orthorhombic IrAuCu4 [Pmmm, #47] was studied in PBEsol, where its formation energy equals 0.08 eV per atom.

Ti2CoAg [I4/mmm] was studied in r²SCAN (remark: doubtful), where its formation energy equals 0.04 eV per atom.

Within PET-OMat-S (machine-learned potential), CaWMnP2 [I-4m2] (remark: doubtful: it relaxed to a cell whose proportions differ from the given one's by over 8%) is found to have a formation energy of -0.59 eV per atom.

Within r²SCAN, cubic PtIn4 [Im-3m, #229] is found to have a formation energy of -0.18 eV per atom.

tetragonal LiSr2AuO4 [P4/mmm, #123] was studied in SevenNet-l3i5 (machine-learned potential), where its formation energy equals -1.87 eV per atom.

hexagonal NaNbS2 [P-6m2, #187] was studied in vdW-DF-C09, where its formation energy equals -1.56 eV per atom.

Within HSE06, trigonal CaCu2Se2 [P-3m1, #164] (remark: doubtful: it includes the strain energy of another functional's geometry) is found to have a formation energy of -1.04 eV per atom.

monoclinic Zn3Si2GeP6 [C2, #5] was studied in LDA (remark: doubtful: it includes the strain energy of another functional's geometry), where its formation energy equals -0.25 eV per atom.

rhombohedral Re3VS4Te4 [R3m, #160] was studied in MS0 (remark: doubtful: it includes the strain energy of another functional's geometry), where its formation energy equals -0.42 eV per atom.

Within HSE06, Al4N3P [R3m] (remark: doubtful: it includes the strain energy of another functional's geometry) is found to have a formation energy of -1.06 eV per atom.

Within PBEsol, rhombohedral ordered MgS0.5Te0.5 [R3m, #160] is found to have a formation energy of -1.06 eV per atom.

Within r²SCAN, tetragonal BaAgAsO4 [P-42c, #112] is found to have a formation energy of -1.69 eV per atom.

Within PBEsol, triclinic CuAlSTe [P1, #1] (remark: doubtful: it relaxed to a cell whose proportions differ from the given one's by over 8%) is found to have a formation energy of -0.47 eV per atom.

Within OFR2, rock-salt NbC [Fm-3m] is found to have a formation energy of -0.70 eV per atom. In experiments on it, the formation enthalpy is -33.7 kcal/mol (cubic face-centered).

orthorhombic TaSi [Cmmm, #65] was studied in optB88-vdW, where its formation energy equals -0.11 eV per atom.

cubic LaLi5 [F-43m, #216] was studied in PBEsol, where its formation energy equals 0.09 eV per atom.